According to ωB97M-V/SMD//B3LYP-D4, HF2⁻ attack on a Si(OSiH3)(OH)2-OSiH3 cluster representing SiO2 with Si–O bond rupture in aqueous medium (with 4 extra explicit water molecules and 1 M etchant, via an associative route) (remark: this method missed its lab check) has an electronic energy of the product complex relative to the separated reactants of -58.4 kJ/mol.
At the ωB97M-V/SMD//B3LYP-D4 level, the aqueous cleavage of the Si-O bond of SiF3-OSi(OH)3 (a cluster model of SiO2) by HF2⁻ (no further explicit waters, etchant at 1 mol/L, associative path) (remark: this method missed its lab check; with so few waters the separated reactants lie too high, so the etchant seems too reactive) shows an electronic energy of the product complex relative to the separated reactants of -105.8 kJ/mol.